Simulation summary

[BEEF-vdW] AuNi₄Yb in F-43m: ΔEf = -0.3 eV atom⁻¹